DFT results

We ran DFT-HSE06 on Gd_Bi in Bi1 Sb1 Te3 (P2/m) (atomically ordered alloy) and found that its distance from the Gd atom to its nearest neighbour, Te (charge 0) is 3.10 Å and its displacement of the Gd atom from the lattice site (charge 0) is 0.13 Å.